{"compound": "MgMo2O7", "space_group": "C2", "method": "HSE", "calculated band gap [eV]": 5.68}